Q: What does HSE06 on r2SCAN geometries give for an O atom (bonded to 1 In and 2 Ga; to 2 In and 2 Ga without the defect; 2.00 Å from the defect) at an O vacancy holding one H (charge +1; as H on metal; the missing O was bonded to 1 In, 1 Ga and 1 Zn; nearest metals In at 1.9 Å, Ga at 2.3 Å, Zn at 2.4 Å, In at 2.8 Å and In at 3.4 Å) in non-crystalline InGaZnO₄ (remark: such values missed their lab check; a learned potential made the glass)?
A: The quadrupole coupling C_Q of ¹⁷O is 5.34 MHz.

Q: What does PBEsol ΔSCF on r2SCAN geometries give for S on O's site next to interstitial H in α-quartz SiO2 in P3221 (charge -1, atom: O with 2 Si at 1.58 to 1.64 Å, 2.2 Å from the defect) (remark: such values missed their lab check)?
A: The core-level O 1s binding-energy shift (relative to the perfect crystal) is -1.77 eV.